reaction O₃* → O₂* + O* on Ir(111) precovered with 1.9 hfac per nm², 1.61 nm² cell, hfac: hexafluoroacetylacetonate by harmonic transition-state theory on rev-vdW-DF2 (remark: this method missed its lab check on clean surfaces' barriers; the layer rearranges into a higher form than its reference, and a lower one may exist; an adsorbed state may be short-lived; it may split as it lands; no saddle, as the path falls straight to the products) → log10 of the rate constant of the forward reaction in s⁻¹ at 200 °C 12.2, log10 of the rate constant of the forward reaction in s⁻¹ at 300 °C 12.1, log10 of the rate constant of the forward reaction in s⁻¹ at 400 °C 12.1
bond scission of adsorbed CH₂C(O)O that gives CHC(O)O* and H* on rhodium (100) by harmonic transition-state theory on optB88-vdW//rev-vdW-DF2 (remark: the same calculation in rev-vdW-DF2 missed its lab check on barriers) → log10 of the rate constant of the forward reaction in s⁻¹ at 200 °C 6.2, log10 of the rate constant of the forward reaction in s⁻¹ at 300 °C 7.5, log10 of the rate constant of the forward reaction in s⁻¹ at 400 °C 8.4, 300 °C reverse rate constant per site at unit coverages, log10(k/s⁻¹) 7.6
the reaction CH3NH2* → CH3* + NH2* on Al/Ru-terminated RuAl(110) by harmonic transition-state theory on optB88-vdW//rev-vdW-DF2 (remark: the same calculation in rev-vdW-DF2 missed its lab check on barriers) → log10 of the rate constant of the forward reaction in s⁻¹ at 200 °C -8.1, log10 of the rate constant of the forward reaction in s⁻¹ at 300 °C -4.4, log10 of the rate constant of the forward reaction in s⁻¹ at 400 °C -1.8, 300 °C reverse rate constant per site at unit coverages, log10(k/s⁻¹) -5.9, log10 γ at 300 °C, γ = reaction probability per gas-surface collision -10.8
surface reaction RuOF₄_ads → RuOF₃_ads + F_ads on Ru(0001) with 15.7 × 10¹⁴ cm⁻² of preadsorbed Zn, A = 1.02 nm² by harmonic transition-state theory on rev-vdW-DF2 (remark: this method missed its lab check on clean surfaces' barriers; an adsorbed state may be short-lived; the barrier may be far too high, as the path may not begin at the reactant's lowest pose; may be too fast, as any rise to the separated fragments isn't counted) → log10 of the rate constant of the forward reaction in s⁻¹ at 200 °C 7.8, log10 of the rate constant of the forward reaction in s⁻¹ at 300 °C 8.5, log10 of the rate constant of the forward reaction in s⁻¹ at 400 °C 9.1
surface reaction CH₃CH₂OH_ads → CH₂CH₂OH_ads + H_ads on Mo(110) with 5.3 × 10¹⁴ cm⁻² of preadsorbed I, A = 1.12 nm² by harmonic transition-state theory on RPBE//rev-vdW-DF2 (remark: the layer rearranges into a higher form than its reference, and a lower one may exist; the barrier may be too high, as the path starts above the reactants' lowest state; the reactant is unbound in this method, so this means little) → log10 of the rate constant of the forward reaction in s⁻¹ at 200 °C -5.4, log10 of the rate constant of the forward reaction in s⁻¹ at 300 °C -2.5, log10 of the rate constant of the forward reaction in s⁻¹ at 400 °C -0.4
CH₃CCH₂N(CH₃)CH₃(ads) → N(CH₃)₂(ads) + CH₃CCH₂(ads) on NiAl(100) with Al termination by harmonic transition-state theory on RPBE//rev-vdW-DF2 → log10 of the rate constant of the forward reaction in s⁻¹ at 200 °C 9.5, log10 of the rate constant of the forward reaction in s⁻¹ at 300 °C 10.6, log10 of the rate constant of the forward reaction in s⁻¹ at 400 °C 11.3, 300 °C reverse rate constant per site at unit coverages, log10(k/s⁻¹) 1.0
the reaction Cu(CF2C(O)CHC(CF3)O)* → Cu* + CF2C(O)CHC(CF3)O* on Al/Cu-terminated η2-CuAl(001) (axes b < c < a) by harmonic transition-state theory on RPBE//rev-vdW-DF2 (remark: DFT didn't follow the whole path) → log10 of the rate constant of the forward reaction in s⁻¹ at 200 °C 8.8, log10 of the rate constant of the forward reaction in s⁻¹ at 300 °C 9.5, log10 of the rate constant of the forward reaction in s⁻¹ at 400 °C 10.0, 300 °C reverse rate constant per site at unit coverages, log10(k/s⁻¹) 6.0